Q: What does r2SCAN with the gap of HSE06, with independent particles give for monoclinic NbTiDyCaO4N2 [Pc, monoclinic] (gap: HSE06, wavelength: 193, period: 100, width: 30, height: 150)?
A: The film's refractive index n at 193 nm is 2.15 and the film's extinction coefficient k at 193 nm is 1.17.

Q: What does r2SCAN with the gap of G0W0 from r2SCAN, with independent particles give for cubic lead scandium antimonate [Pa-3, cubic] (gap: G0W0, wavelength: 193, period: 100, width: 30, height: 150)?
A: The film's refractive index n at 193 nm is 2.97 and the film's extinction coefficient k at 193 nm is 1.33.

Task: estimate the r2SCAN, with independent particles result for monoclinic FeNi2S2 [C2, monoclinic] (gap: HSE06, wavelength: 193, period: 100, width: 30, height: 150).
Answer: film's refractive index n at 193 nm 2.12 and film's extinction coefficient k at 193 nm 1.51

Q: What does r2SCAN with the gap of HSE06, with independent particles give for tetragonal Mn9Zn7S16 [P-4, tetragonal] (gap: HSE06, wavelength: 193, period: 100, width: 30, height: 150)?
A: The film's refractive index n at 193 nm is 2.30 and the film's extinction coefficient k at 193 nm is 1.23.

Q: What does r2SCAN with the gap of G0W0 from r2SCAN, with independent particles give for monoclinic BiDy2PrCs4SeS7 [Cm, monoclinic] (gap: G0W0, wavelength: 193, period: 100, width: 30, height: 150)?
A: The film's refractive index n at 193 nm is 1.90 and the film's extinction coefficient k at 193 nm is 1.30.

Task: estimate the r2SCAN+U with the gap of VASP's G0W0 from r2SCAN, with independent particles result for triclinic CuWO4 [P-1] (gap: G0W0, wavelength: 193, period: 100, width: 30, height: 150).
Answer: film's refractive index n at 193 nm 1.78 and film's extinction coefficient k at 193 nm 1.35

Q: What does r2SCAN, with independent particles give for Hf3Bi [I-4] (gap: HSE06, wavelength: 193, period: 100, width: 30, height: 150)?
A: The film's refractive index n at 193 nm is 1.86 and the film's extinction coefficient k at 193 nm is 2.36.

Task: estimate the r2SCAN with the gap of G0W0 from r2SCAN, with independent particles result for monoclinic Nb2Ta2SnTi3Al4O24 [Pm, monoclinic] (gap: G0W0, wavelength: 193, period: 100, width: 30, height: 150).
Answer: film's refractive index n at 193 nm 2.40 and film's extinction coefficient k at 193 nm 1.15

Q: What does r2SCAN with the gap of HSE06, with independent particles give for tetragonal TaTiGaO6 [P4_2nm, tetragonal] (gap: HSE06, wavelength: 193, period: 100, width: 30, height: 150)?
A: The film's refractive index n at 193 nm is 2.37 and the film's extinction coefficient k at 193 nm is 0.92.

Task: estimate the r2SCAN+U, with independent particles result for monoclinic copper divanadate [P2_1/c, monoclinic] (gap: own, wavelength: 193, period: 100, width: 30, height: 150).
Answer: film's refractive index n at 193 nm 1.84 and film's extinction coefficient k at 193 nm 1.40

Task: estimate the r2SCAN+rVV10 with the gap of G0W0 from r2SCAN, with independent particles result for LiGe3N4 [Pbca] (gap: G0W0, wavelength: 193, period: 100, width: 30, height: 150).
Answer: film's refractive index n at 193 nm 2.73 and film's extinction coefficient k at 193 nm 0.76

Q: What does r2SCAN with the gap of HSE06, with independent particles give for tetragonal Mn4Zn3CdS8 [P-4, tetragonal] (gap: HSE06, wavelength: 193, period: 100, width: 27, height: 150)?
A: The film's refractive index n at 193 nm is 2.25 and the film's extinction coefficient k at 193 nm is 1.18.